{"formula": "Bi2AgRbO4", "sg": "C2, No. 5", "xc": "RPBE+D3", "theoretical minimum direct energy gap [eV]": 2.247}
{"formula": "GeSi8C", "sg": "Imm2, No. 44", "case": "+3.38% shear strain between [010] and [100]", "xc": "PET-OMAD-S (machine-learned potential)", "energy relative to the unstrained structure [meV per atom]": 2.655, "shearing stress [GPa]": 1.374}
{"formula": "Y2BiO2", "sg": "I4/mmm", "case": "+1.5% biaxial strain in the (001) plane", "xc": "GGA-PBEsol", "perpendicular strain ε⊥ along the (001) normal [%]": -0.972}
{"formula": "YLaO3", "sg": "P3m1, No. 156", "xc": "GGA-PBE", "atomic volume [Å3/atom]": 15.2}
{"formula": "PbFCl", "sg": "P6_3/mmc, No. 194", "case": "-1% uniaxial strain along [0001]", "xc": "GGA-PBE", "average transverse strain [%]": 0.173}
{"formula": "InS", "sg": "P6_3mc, No. 186", "xc": "r2SCAN+D3(BJ)-ATM", "effective mass of electrons [m₀]": 0.18, "experiment": "InS (orthorhombic, Pnnm): electron mass 0.4 m_e"}
{"formula": "Zn2Be2STe3", "sg": "Cm, No. 8", "case": "+3% biaxial strain in the (001) plane", "xc": "r2SCAN+D3(BJ)", "theoretical energy gap [eV]": 1.63}
{"formula": "AgMo", "sg": "Cmmm, No. 65", "case": "-3% uniaxial strain along [100]", "xc": "GGA-PBEsol", "theoretical energy gap [eV]": 0.00}
{"formula": "CoHfSi", "sg": "F-43m, No. 216", "xc": "GGA-PBEsol", "remark": "without LO-TO splitting", "highest-frequency Γ mode without LO–TO splitting [cm⁻¹]": 271}
{"formula": "ordered Al1.5Ga0.5O3", "sg": "R-3, No. 148", "case": "R-3 order with 50% unlike pairs", "xc": "MACE-MPA-0 (machine-learned potential)", "E_form [eV per atom]": -2.87}
{"formula": "CdCl2", "sg": "R-3m", "xc": "PBE+D3(BJ)", "E_form [eV per atom]": -1.18, "experiment": "formation enthalpy -93 kcal/mol, or -1.34 eV/atom (291 K)"}
{"formula": "rock-salt TiN", "sg": "Fm-3m", "case": "+1% uniaxial strain along [001]", "xc": "GFN1-xTB (tight binding)", "energy relative to the unstrained structure [meV per atom]": 0.932, "uniaxial stress (tension positive) [GPa]": 2.541}